First-principles data

Compound, Symmetry, Case, Method, Remark, Result
bare anatase TiO2(101), -, "reaction SiH2Cl2 → SiH2Cl* + Cl* (dissociative adsorption), 1.16 nm² cell", HSE06-D3(BJ)//r²SCAN+rVV10, not checked against measurements, "binding energy of the reactant to the surface (negative if bound) -0.85 eV; reaction energy from infinitely separated reactants to the product, best site found -1.69 eV"
rutile germanium dioxide, -, "Fe dopant on a Ge site, charge 0, spin 1, about D2h symmetry, nucleus: O with 3 Ge at 1.87 to 1.91 Å, 3.35 Å from the atom with the most spin, mean of 4 alike", DD-PBE0 on HSE06 geometries, -, "Fermi contact hyperfine coupling a_iso of ¹⁷O 0.02 MHz; axial component of the ¹⁷O hyperfine tensor, (A∥ − A_iso)/2 -0.27 MHz; e²qQ/h for ¹⁷O 8.06 MHz; Voronoi atomic spin population ρ 0.000 electrons"
ZnMgSe2, "P-4m2, tetragonal", "Li dopant on a Mg site, an ordered alloy", DD-RSH-CAM, this method missed its lab check, transition level (1+/1−) above Ev 0.81 eV; transition level (1+/1−) below Ec 2.94 eV
"O/Mo(110) (2×1), θ = 0.5 ML, threefold-hollow adsorption", -, "one impact of a neutral 25 eV Ar atom, incident along the normal, on a line that passes 0.97 Å from Mo 0.1 Å below the top and 1.70 Å from Mo at the top, slab at 0 K, at the moment of the greatest force on the projectile", DFT (r2SCAN), "not checked against measurements; one trajectory, not a mean", potential energy referenced to the undisturbed surface and a distant projectile 15.11 eV
(2×1)-reconstructed Si(100) surface with each dimer atom capped by a single F, -, "etch step (*Si)2(*SiF)SiF → the surface without it + SiF2(g) (SiF2 leaving, with its neighbour's F; doped with P; P in place of a subsurface Si, two bonds from the site), 1.18 nm² cell", transition-state theory on r²SCAN+rVV10, "this method missed its lab check on barriers; a state is metallic, and so sensitive to the k-mesh; for the first to leave a perfect terrace; for very heavy doping, and the dopant's effect is uncertain by about 0.1 eV; the products lie above the transition state; the saddle may be that of another motion", base-10 logarithm of the rate constant k (s⁻¹) for crossing the activation barrier at 25 °C -49.8; base-10 logarithm of the rate constant k (s⁻¹) for crossing the activation barrier at 250 °C -21.5; base-10 logarithm of the rate constant k (s⁻¹) for crossing the activation barrier at 600 °C -6.4
monoclinic zirconia, "P21/c, monoclinic", "complex of an Al dopant on a Zr site and a Ga dopant on a Zr site, in its lowest form at each charge", DD-r²SCAN, not checked against measurements, "min eig(Pij), elastic dipole tensor, q = -2, EF − E_VBM = 0 (positive for expansion) -19.9 eV; intermediate principal component of the defect elastic dipole in charge state -2, Fermi energy at the valence-band maximum, positive for a defect that expands the host -3.0 eV; maximum eigenvalue of the elastic dipole tensor Pij for q = -2 and EF = E_VBM (positive = expansive) -0.5 eV"
"Cl/NH-terminated β-Si3N4(0001) (6.0 Cl/nm², 6.0 NH/nm²)", -, "etch step (*N)2(*NH)SiCl + H2O(g) → (*N)2SiCl(OH)···*NH2 (H2O adding across the Si-N back bond (to *NH)), 1.50 nm² cell", HSE06-D3(BJ)//r²SCAN+rVV10 with a CCSD(T) cluster correction, not checked against measurements; other bonds change too; the product isn't quite the equation's, E_rxn (product minus isolated reactants) 0.18 eV
rhombohedral lanthanum aluminate, "R-3c, rhombohedral", "complex of a N dopant on an O site and a Sr dopant on a La site, charge +2, C1 symmetry", PBEsol at r²SCAN's lattice, -, average N–O bond length over 2 bonds to the defect N 1.479 Å
the gas-phase ion-pair formation e⁻ + Hf(NMe2)3(O2CH) → Hf(NMe2)3⁺ + O2CH⁻ + e⁻, -, -, r²SCAN-D4//ωB97X-D3(BJ), not checked against measurements, reaction threshold energy from thermochemistry at 0 K 7.64 eV
amorphous In-Ga-Zn oxide (In:Ga:Zn = 1:4:1), -, "O atom (bonded to 1 In and 2 Ga; 2.89 Å from the defect) at interstitial H (charge +1; as a hydroxyl; nearest metals Ga at 2.3 Å, Zn at 2.4 Å, Zn at 2.4 Å, Ga at 2.7 Å and Ga at 3.0 Å)", DFT (r2SCAN), "not checked against measurements; a learned potential made the glass; without the cell's charged background, about 0.2 eV higher per unit of positive charge; with the core hole its sign may differ", "initial-state chemical shift of the O 1s binding energy from its mean in the defect-free film -0.26 eV; O 1s BE shift (initial state only, same atom, defective minus pristine) -0.05 eV"
a-In-Zn-O (cation ratio In:Zn = 1:5), -, "O atom (bonded to 1 In and 3 Zn; 2.97 Å from the defect) at two interstitial H from a split H2 (charge 0; as one H on metal and a hydroxyl; the metals nearest to either H are Zn at 1.7 Å, Zn at 1.7 Å, Zn at 2.3 Å, Zn at 2.4 Å and Zn at 2.6 Å)", DFT (r2SCAN), such values missed their lab check; a learned potential made the glass, ¹⁷O C_Q -2.34 MHz; electric field gradient asymmetry parameter 0.80
zinc oxide, -, "Ni interstitial migration, path: the lowest for long-range travel within one plane, charge +2", DFT (r2SCAN), a rival form or path lies close; not checked against measurements, migration volume ΔVm = ∂Em/∂P 6.0 Å³